Computed values

## reaction Al(dmap)I2* → Al(dmap)I* + I* on Al-terminated NiAl(100), dmap: 1-dimethylamino-2-propoxide
optB88-vdW//rev-vdW-DF2 results
remark: this method puts whole depositions too far uphill
energy of reaction with all species adsorbed separately: -0.24 eV

## HZO (HfZrO₄) (space group Pc, no. 7), pair made of magnesium at the hafnium position and nitrogen at the oxygen position, polar orthorhombic phase, Hf and Zr in alternate (001) planes, charge +2, spin 1/2, on the O site with 2 Hf and 1 Zr at a mean 2.11 Å, about C1 symmetry
DD-PBE0 on HSE06 geometries results
summed spin population Σρ(Hf): 0.01 electrons
summed spin population Σρ(Mg): 0.00 electrons
summed spin population Σρ(N): 0.59 electrons
summed spin population Σρ(O): 0.38 electrons
summed spin population Σρ(Zr): 0.02 electrons

## amorphous ZrF4, reaction Zr* + 4 F* + 2 pyridine(g) → Zr vacancy + ZrF4(py)2(g) (py = pyridine) at a top Zr atom (originally bonded to 6 F), 1.39 nm² cell
rev-vdW-DF2//r2SCAN+rVV10 results
remark: not checked against measurements; one site of one small amorphous model
ΔE_overall per atom removed: 0.48 eV

## gaseous BCl2(NEtMe), name: dichloro(ethylmethylamino)borane
binary-encounter-Bethe (BEB) theory on G0W0 levels//ωB97X-D3(BJ) results
remark: not checked against measurements
10 eV total electron ionisation (EI) cross-section: 0.0240 Å²
12 eV total electron ionisation (EI) cross-section: 0.388 Å²
15 eV total electron ionisation (EI) cross-section: 2.27 Å²
20 eV total electron ionisation (EI) cross-section: 6.71 Å²
30 eV total electron ionisation (EI) cross-section: 13.1 Å²
50 eV total electron ionisation (EI) cross-section: 18.4 Å²